Computed values

With RPBE at r2SCAN's lattice, we obtain for a Mg substitutional on Sc next to a N substitutional on O in cubic scandium oxide (charge +1, C1 symmetry, local vibrational mode: the only one, mainly a stretch of O-N) (remark: its lab check passed, but had no case like this) a harmonic vibrational frequency of 969 cm^-1.
With r2SCAN, we obtain for a hydroxyl's H at interstitial H (charge +1) in In-Ga-Zn oxide (amorphous, 1:3:2 metal atomic ratio) (remark: such values missed their lab check, which had only other elements; a learned potential made the glass; some sites include a lasting rearrangement of the glass) a site-averaged ²H NMR quadrupolar coupling magnitude C_Q (35 sites) of 0.242 MHz, a min. absolute ²H QCC (C_Q, 35 sites) of 0.163 MHz, a ²H nuclear quadrupole coupling constant C_Q (absolute value, maximum over 35 sites) of 0.297 MHz, a 1σ variation over 35 sites in the unsigned ²H NMR quadrupolar coupling C_Q of 0.040 MHz, a mean abs(C_Q) of ²H over 3 sites where the attached O is coordinated by 2 Ga of 0.226 MHz and an average absolute value of C_Q(²H) across the 5 O–H sites whose O has 1 Ga and 1 Zn bonded neighbors of 0.257 MHz.
With RPBE//rev-vdW-DF2, we obtain for SiCl₂F₂(ads) → SiCl₂F(ads) + F(ads) over F-precovered (12.3 per nm²) Ru/Si-terminated RuSi(110) of the CsCl type (0.97 nm² cell) (remark: the surface itself rearranges; the layer rearranges into a lower form than its reference; the layer has a lower arrangement that the search missed; counts from the reactant's rearranged layer; may include a further rebuilding of the surface; only an estimate, as no saddle converged; the reactant is unbound in this method, so this means little) a transition-state energy relative to the adsorbed reactant of 3.48 eV.
Calculations on Al on a lattice site next to N on a lattice site in Ge (germanium) (in its lowest form at each charge) with HSE06 yield a relaxation volume ΔV_rel of the 0 charge state of -27.0 Å³, a formation energy sensitivity to equibiaxial tensile strain in the (001) plane for the defect with charge 0, ∂E_form/∂ε of 159 meV/%, a lowest slope of formation energy vs. tensile strain among defect orientations, uniaxial stress along [110], charge 0 of 75 meV/% and a strain sensitivity of the defect formation energy under [110] uniaxial tensile stress, signed maximum over orientations (q = 0) of 81 meV/%.
Calculations on amorphous Ti60B15N25 (melt-quenched) with PBEsol (remark: some light atoms bonded to each other; a learned potential made the glass) yield a characteristic distance from B to its nearest B neighbour of 1.75 angstrom, a typical B–N distance (closest N to each B) of 2.95 angstrom, a typical B–Ti distance (closest Ti to each B) of 2.23 angstrom, a characteristic distance from N to its nearest N neighbour of 2.81 angstrom, a typical N–Ti distance (closest Ti to each N) of 2.00 angstrom and a characteristic distance from Ti to its nearest Ti neighbour of 2.70 angstrom.
With PBEsol, we obtain for adsorbed atomic B on the (111) surface of Cu in Fm-3m (unreconstructed, with the A step (close-packed, with a square microfacet), on the vicinal (557) surface with terraces 12.4 Å wide, one B per 7.6 Å of step) (remark: the same calculation in r2SCAN+rVV10 missed its lab check) a step binding energy (most stable step site vs. most stable terrace site, positive if the step is favored) of 1.17 eV, a step energy change Δβ per unit length (B moved from terrace to step) of -154 meV/Å, a base-10 logarithm of the occupation of the most favourable step site relative to the most favourable terrace site (dilute Boltzmann approximation, 25 °C) of 19.8, a base-10 logarithm of the occupation of the most favourable step site relative to the most favourable terrace site (dilute Boltzmann approximation, 200 °C) of 12.5 and a base-10 logarithm of the occupation of the most favourable step site relative to the most favourable terrace site (dilute Boltzmann approximation, 400 °C) of 8.8.
With optB88-vdW//rev-vdW-DF2, we obtain for SiH₂I₂* dissociation to SiHI₂* and H* on the Co/Si-terminated CoSi(100) surface at a preadsorbed Co coverage of 20.5 nm⁻² (1.17 nm² cell) (remark: the same calculation in rev-vdW-DF2 missed its lab check on clean surfaces' barriers; an adsorbed state may be short-lived; the saddle is mainly another motion than the bond's breaking; further bonds break past the saddle) an ETS − E(separately adsorbed products) of 1.65 eV.
With ωB97M-V/C-PCM//B3LYP-D4, we obtain for the aqueous cleavage of the Ge-Ge bond of Ge(OH)3-GeH3 (a cluster model of germanium) by HF2⁻ with NH4⁺ (3 further explicit waters, etchant at 1 mol/L, its parts already together, associative path) (remark: this method missed its lab check; ωB97M-V's barriers for Ge and SiGe are far above those from measured etch rates) a Gibbs free energy barrier at 25 °C (largest rise from the reactants or any preceding minimum) of 139.4 kJ/mol and a lg(k/s⁻¹) per bond from Eyring theory at 25 °C and c(preassociated etchant) = 1 mol/L of -11.6.